Computed values

- amorphous Ga2O3, Ga atom (bonded to 4 O; 3.76 Å from the defect) at an O vacancy (charge 0; the missing O was bonded to 3 Ga; nearest metals Ga at 1.5 Å, Ga at 1.6 Å, Ga at 2.2 Å, Ga at 3.4 Å and Ga at 3.5 Å): HSE06 on r2SCAN geometries (remark: such values missed their lab check; a learned potential made the glass) ⁷¹Ga quadrupole coupling constant (C_Q) 9.8 MHz
- InGaZnO4 quenched into the amorphous state at 270 K ps⁻¹, Ga atom (bonded to 4 O at 1.82 to 1.88 Å), sample 2, generated by quenching, no defect introduced: r2SCAN with semicore states (remark: such values missed their lab check; a learned potential made the glass) ⁷¹Ga quadrupole coupling constant (C_Q) -18.5 MHz